1. rhombohedral sodium bismuth sulfide NaBiS2 (R-3m), (11-20) slab, 4.0-Å-thick slab: PBE+D3(BJ) conduction band minimum below the vacuum level 2.6 eV
2. trigonal GaAlAsSb (P3m1), (11-20) slab, 8.4-Å-thick slab: DFT (PBE) conduction band minimum below the vacuum level 4.0 eV
3. Ge2SiN4 (P21/m), (010) surface, 6.1 Å film: HSE06@PBE conduction band minimum below the vacuum level 4.5 eV
4. wurtzite InN, (10-10) slab, 15.5-Å-thick slab: DFT (PBEsol) conduction band minimum below the vacuum level 5.1 eV; vs experiment: InN (P63mc): electron affinity 5.7 eV
5. rhombohedral magnesium zinc selenide MgZnSe2 (R3m), (11-20) slab, 4.1-Å-thick slab: PBE+D3(BJ) conduction band minimum below the vacuum level 3.1 eV
6. tetragonal indium gallium phosphide In2GaP3 (I-4m2), (100) slab, 8.1-Å-thick slab: HSE06@PBE conduction band minimum below the vacuum level 3.7 eV
7. diamond-cubic Ge (Fd-3m), (001) surface, 4.3 Å film, hydrogen-capped: PBE+D3(BJ) conduction band minimum below the vacuum level 3.2 eV
8. orthorhombic Ti2N2O (Cmc2_1), (010) slab, 12.0-Å-thick slab: DFT (PBEsol) conduction band minimum below the vacuum level 2.6 eV
9. rock-salt MgTe, (001) slab, 11.9-Å-thick slab: DFT-LDA conduction band minimum below the vacuum level 4.5 eV
10. orthorhombic gallium aluminum phosphide GaAlP2 (Pmc2_1), (110) slab, 10.0-Å-thick slab: PBE+D3 conduction band minimum below the vacuum level 3.9 eV
11. orthorhombic In3PSb2 (Imm2), (010) slab, 13.4-Å-thick slab: DFT-LDA conduction band minimum below the vacuum level 4.4 eV
12. InGaP2 (Pmn21), (110) surface, 3.6 Å film: PBE+D3(BJ) conduction band minimum below the vacuum level 4.3 eV